DFT results

elementary step CH3OH* → CH3* + OH* over Mo(110) at a (Cp) precoverage of 2.3 per nm², 1.75 nm² surface supercell
functional: rev-vdW-DF2
TS C···O distance (bond cleavage): 2.09 Å
transition-state imaginary-mode wavenumber with immobile slab atoms, sign dropped: 409 cm⁻¹
net Bader charge on the adsorbate in the activated complex: -0.48 e
ZPE correction to the forward barrier: -0.16 eV

CH3OH* → CH3* + OH* on C2H5/Ru(0001) (C2H5 precoverage = 5.9 nm⁻²), 1.02 nm² surface supercell
functional: rev-vdW-DF2
remark: the program warned about an electronic state; a lower path, on which other bonds change too, may exist
TS C···O distance (bond cleavage): 2.11 Å
transition-state imaginary-mode wavenumber with immobile slab atoms, sign dropped: 441 cm⁻¹
net Bader charge on the adsorbate in the activated complex: -0.37 e
ZPE correction to the forward barrier: -0.14 eV